Calculated properties

LAK on r²SCAN geometries run on amorphous InGaZnO4 of low density (5.24 g/cm³), Ga atom (bonded to 4 O; 3.15 Å from the defect) at interstitial H (charge -1; as H on metal; nearest metals Ga at 1.6 Å, Ga at 2.5 Å, In at 2.7 Å, Ga at 3.2 Å and Ga at 3.8 Å) (remark: such values missed their lab check; a learned potential made the glass; usually not the lowest form at this charge) finished: ⁷¹Ga quadrupole coupling constant (C_Q) = -14.4 MHz